DD-PBE0 run on O-site N dopant in amorphous InGaZnO (In/Ga/Zn = 2/3/1), on O site, pre-defect bond distances 1.98 Å to Ga and 2.14/2.20/2.28 Å to In (remark: a learned potential made the glass; not checked against measurements, and a related check on crystals missed; a single hole may be bound too weakly; one site in one model) finished: effective U of the defect = -1.25 eV
DFT-HSE06 run on O at an interstitial site in amorphous In-Ga-Zn oxide (In:Ga:Zn = 4:1:1 at. ratio), site where the 0 charge state forms a peroxide anion, each O coordinated to two In, at 2.10 and 2.37 Å for one O and 2.23 and 2.28 Å for the other (remark: a learned potential made the glass; not checked against measurements, and a related check on crystals missed; a single hole may be bound too weakly; one site in one model; a lower form of another sort isn't counted) finished: effective U of the defect = -1.11 eV
HSE06 (relaxed in HSE06) run on single O₂ molecule in an interstitial position in amorphous 5:1 In-Zn oxide, mean over near-void sites (remark: a learned potential made the glass; not checked against measurements, and a related check on crystals missed) finished: effective U of the defect = 0.42 eV
TASK run on interstitial H near the interface of amorphous Al2O3 on bixbyite In2O3(001), 7.3 Å into the bixbyite In2O3 from interface 1, bonded to 1 O at charge +1, bonded to 2 In at charge -1 (remark: one site in one model; its depth differs with its charge; the same calculation in HSE06 missed its lab check) finished: effective correlation energy U_eff at charge state 0 = -3.23 eV
DFT-HSE06 run on interstitial O in amorphous In-Ga oxide (In:Ga = 3:1), at a site where it rests at charge 0 as a peroxide ion, with O bonded to In at 2.13 Å, In at 2.32 Å, In at 2.38 Å, and O bonded to In at 2.14 Å, In at 2.15 Å (remark: a learned potential made the glass; not checked against measurements, and a related check on crystals missed; a single hole may be bound too weakly; one site in one model; includes a lasting rearrangement of the glass) finished: effective U of the defect = -0.44 eV
HISS run on N on O's site in amorphous Ga-Zn oxide (Ga:Zn = 5:1), at an O site originally bonded to Ga at 1.86 Å, Ga at 1.89 Å, Ga at 1.98 Å (remark: a learned potential made the glass; not checked against measurements, and a related check on crystals missed; a single hole may be bound too weakly; one site in one model; may include the glass's own relaxation) finished: effective U of the defect = 0.71 eV
TASK run on oxygen vacancy near the a-Al₂O₃/a-InGaZnO₄ interface, at a depth of 5.1 Å in amorphous InGaZnO₄ from interface 2, with 2 In and 2 Zn nearest neighbors (remark: one site in one model; includes a wider rearrangement of the stack; not converged with the cell's size; a lower structure may be missing; the same calculation in HSE06 missed its lab check) finished: effective correlation energy U_eff at charge state +1 = -1.47 eV
DFT-r2SCAN run on interstitial-type O defect near the boundary of non-crystalline HfO₂ on non-crystalline SiO₂, at a depth of 0.7 Å in amorphous SiO₂ from interface 2, first shell of 1 Hf + 1 Si for defect charge 0 and 2 Hf + 1 Si for -2 (remark: one site in one model; the defect moves or rebonds away from this site; its depth differs with its charge; the same calculation in HSE06 missed its lab check) finished: effective correlation energy U_eff at charge state -1 = -0.24 eV
HISS run on V_O defect in the interface region of HfO₂ on GaN(0001), 2.5 Å inside the a-HfO₂ layer, measured from interface 1 with the Ga-face (0001) of GaN, site bonded to 3 Hf atoms (remark: one site in one model; the defect moves or rebonds away from this site; a lower structure may be missing; the same calculation in HSE06 missed its lab check) finished: effective correlation energy U_eff at charge state +1 = -0.75 eV
DFT-HSE06 run on an interstitial O2 molecule in amorphous In-Ga-Zn oxide (In:Ga:Zn = 10:1:1), at a site beside a void where it rests at charge 0 as a triplet O2 molecule, with O bonded to Zn at 2.49 Å, and O bonded to no metal (remark: a learned potential made the glass; not checked against measurements, and a related check on crystals missed; one site in one model; includes a lasting rearrangement of the glass) finished: effective U of the defect = -0.69 eV
DFT-HSE06 run on O_i in a-InGaZnO₄ (quench rate 270 K/ps), at a site where it rests at charge 0 as a peroxide ion, with O bonded to Ga at 1.98 Å, Ga at 2.12 Å, and O bonded to In at 2.09 Å, In at 2.22 Å (remark: a learned potential made the glass; not checked against measurements, and a related check on crystals missed; a single hole may be bound too weakly; one site in one model; a lower form of another sort isn't counted) finished: effective U of the defect = -1.08 eV
DFT-r2SCAN run on interstitial O₂ molecule in amorphous In-Ga-Zn oxide (In:Ga:Zn = 1:3:6), in the configuration beside a void that for defect charge 0 is triplet-state O₂, one oxygen atom having a 2.32 Å bond to zinc and the other no bond to a metal (remark: a learned potential made the glass; not checked against measurements, and a related check on crystals missed; one site in one model; includes a lasting rearrangement of the glass) finished: effective U of the defect = 0.32 eV